formula & system & theory & remark & IR band intensity per simulation cell (electric field along the surface normal) [km/mol] \\
\hline
α-cristobalite SiO₂(101) surface with 4.9 single silanol groups per nm² & band of the bend of OH bonded to Si (mixed with the motion of the slab's own bonds; the lower in wavenumber of 2 such; one mode per cell) at the reacting site after the step Ru(chd)(CO)3 → Ru(chd)(CO)2* + CO (chd = 1,3-cyclohexadiene), computational cell 1.6 nm² in area & rev-vdW-DF2 & not checked against measurements; the product may have lower forms & 12 \\